Computed values

hexafluoroacetylacetone (enol) adsorbed on bare AlN(10-10), coverage 1.08 × 10¹⁴ cm⁻², molecular state by r2SCAN+rVV10 (remark: at best metastable, as a reacted form is lower in r2SCAN+rVV10) -> deformation energy of the surface 1.43 eV, deformation energy of the adsorbate 3.99 eV, interaction energy of the deformed adsorbate and surface -9.00 eV, nonlocal dispersion term of the adsorption energy -0.67 eV
HfN (space group Fm-3m), dissolved Ag, rich limits set by the pure elements or spontaneous vacancies, ignoring other compounds by r²SCAN (remark: this method missed its lab check) -> equilibrium activation energy of diffusion by Hf vacancies, from its most stable site (Hf-rich) 4.55 eV, equilibrium activation energy of diffusion by N vacancies, from its most stable site (Hf-rich) 4.92 eV, equilibrium activation energy of diffusion by Hf vacancies, from its most stable site (N-rich) 3.66 eV, equilibrium activation energy of diffusion by N vacancies, from its most stable site (N-rich) 7.58 eV
Si(100)-(2×1), with one H on each dimer atom, F atom (in C2HF3O2; bonded to C; one of 3 alike) of reacted CF3COOH (inserted into a surface Si-Si bond), coverage 0.85 per nm² by r2SCAN ΔSCF on r2SCAN+rVV10 geometries (remark: not checked against measurements; other products may be lower) -> core-level F 1s binding-energy shift (relative to F bonded to C in gaseous CF3COOH) -1.86 eV, initial-state part of the F 1s shift (relative to F bonded to C in gaseous CF3COOH) -0.28 eV, final-state (screening) part of the F 1s shift (relative to F bonded to C in gaseous CF3COOH) -1.58 eV
TiN(001)/a-HfO$_{2}$/a-SiO$_{2}$/TiN(001) with 1.7 nm⁻² of excess O, added Al atom (bonded to 5 O at 1.85 to 1.95 Å; 2.3 Å into the amorphous HfO2 from the electrode's outer plane) at Al on N's site (2.3 Å into the amorphous HfO2 from the electrode's outer plane) in a stack by r²SCAN (remark: one small model of the interface; includes a wider rearrangement of the stack; atoms move off their sites) -> Bader charge of Al (ground state) 2.50 e, gain of electrons on the atom with a core hole (in the bands within about 1 eV of the Fermi level) 0.11
interstitial nitrogen at the (111) twin boundary in NiSi (MnP structure type), one solute per 1.14 nm² of boundary area by r²SCAN (remark: not checked against measurements; the cut leaves faces that lie above the crystal's plain ones) -> Rice-Wang change in the work of separation per solute atom (negative if embrittling) (solute left where the cleavage finds it) 0.02 eV, change in the work of separation per area (solute left where the cleavage finds it) 0.00 J/m², free-surface segregation energy from an interstitial site in bulk NiSi (negative if bound) (solute left where the cleavage finds it) -1.08 eV
dicobalt hexacarbonyl tert-butylacetylene adsorbed on bare Co(0001), coverage 0.68 × 10¹⁴ cm⁻², molecular state by r2SCAN+rVV10 -> deformation energy of the surface 0.67 eV, deformation energy of the adsorbate 6.24 eV, interaction energy of the deformed adsorbate and surface -11.47 eV, nonlocal dispersion term of the adsorption energy -1.52 eV
alpha-quartz SiO$_{2}$, Fe incorporated on the Si sublattice (FeSi), charge +1, spin 3/2, about C2 symmetry, nucleus: Si with 4 O at 1.59 to 1.66 Å, 3.21 Å from the atom with the most spin, mean of 2 alike by DD-PBE0 on HSE06 geometries -> net spin on the atom (in its Voronoi cell) 0.013 electrons
interstitial H in non-crystalline In-Zn oxide of metal ratio In:Zn = 1:5, charge state q = -1, hydroxyl with r(O–Zn) = 1.92, 1.93 Å and r(H···O) = 1.62 Å to the next O by r²SCAN (remark: a learned potential made the glass; this method's wavenumbers just missed their lab check) -> harmonic O-H stretch wavenumber 3073 cm-1, O-H bond length 0.994 Å, Bader charge of H 0.62 e